Simulation summary

| crystal | case | theory | remark | result |
|---|---|---|---|---|
| OH-terminated α-cristobalite SiO2(101) with 4.9 OH nm⁻² as single silanols | reaction O-AsCl2* + H2O → O-AsCl(OH)* + HCl (co-reactant's ligand exchange; following O-H* + AsCl3 → O-AsCl2* + HCl; the grafted As is bonded to one O of the surface), lateral cell size 1.63 nm² | HSE06-D3(BJ)//r2SCAN+rVV10 | not checked against measurements | adsorption energy E_ads of the reactant (negative = exothermic) -0.77 eV; reaction energy from separated reactants to separated products 0.31 eV; reaction energy at the best site found, after byproduct desorption and relative to the separated reactants 0.04 eV; relative energy of the adsorbed product state before desorption (separated reactants = 0) -0.10 eV; desorption energy of the gas-phase product 0.41 eV |
| Cl-terminated Si(100)-(2×1), one Cl per dimer atom | etch step (*Si)SiCl3 + Br(g) → *Si• + SiBrCl3(g) (Br• breaking the last Si-Si back bond; once the site has reacted with 2 Cl2), A = 1.18 nm² per surface cell | RPBE//r2SCAN+rVV10 | not checked against measurements; includes the strain of a crowded layer; without the halogen atom's spin-orbit coupling | E_ads before reaction (negative = bound) -0.03 eV; reaction energy from the separated reactants to the separated products -5.30 eV |